| formula | space group | functional | per-atom electron population of the occupied Fe(3d) states | mean energy of the filled iron 3d states measured from the valence band edge [eV] | per-atom electron population of the occupied S(3p) states | mean energy of the filled sulfur 3p states measured from the valence band edge [eV] | per-atom electron population of the occupied O(2p) states | mean energy of the filled oxygen 2p states measured from the valence band edge [eV] |
|---|---|---|---|---|---|---|---|---|
| tavorite lithium iron sulfate fluoride | P-1, no. 2 | r2SCAN+U | 6.2 | -3.25 | 1.2 | -8.13 | 5.0 | -4.86 |